{"formula": "intermetallic PdAl2 (1 1 0) surface", "sg": "Fm-3m", "case": "6.2 Å thick layer", "xc": "rMGGAC", "WF [eV]": 4.48}
{"formula": "intermetallic ScAuSn", "sg": "P-62m", "xc": "r2SCAN", "cell length a [Å]": 7.316, "unit-cell edge length c [Å]": 4.097, "theoretical density [g/cm^3]": 9.458, "average nearest-neighbor distance [Å]": 2.785, "mean bond length at the Sn site for 12-fold coordination [Å]": 3.120}